DFT results

Compound & Space group & Method & Result \\
\hline
CoSiTe & P21/c & r²SCAN & formation enthalpy -0.15 eV/atom \\
Sc2MgCu2 & P4/mbm & r²SCAN & net magnetic moment μ 0.00 μB per atom \\
CsInBr4 & Cmc21 & HSE06 & calculated minimum direct energy gap 3.26 eV \\
CsNaRuO$_3$ & Cmcm & r²SCAN & net magnetic moment μ 0.00 μB per atom \\
copper iron disulfide & Cm & r²SCAN & net magnetic moment μ 0.00 μB per atom \\
Mg$_2$Ni$_3$AlO$_8$ & R3m & r²SCAN & volume per atom 9.7 Å³/atom \\
BaZnSbH & P4/nmm & PBE & D$_{calc}$ 5.61 g/cm^3; E$_{coh}$ 2.55 eV/atom; D(E$_F$) 0.13 per eV per atom \\
Cu$_2$BeSiS$_4$ & I$\bar{4}$ & HSE06 & calculated band gap 3.01 eV \\
MgTiF6 & R-3 & r2SCAN+U & D$_{calc}$ 2.92 g/cm^3; formation energy ΔE$_{cp}$ relative to the most competing phases -65 meV per atom \\
TaCo$_2$Ir & P4/mmm & r²SCAN & volume per atom 13.0 Å³/atom \\
GdAu2Ge2 & I4/mmm & r²SCAN & first-step gravimetric N$_2$ capacity 0.7 % \\
KGeCl$_5$ & P4/m & HSE06 & calculated band gap 2.71 eV \\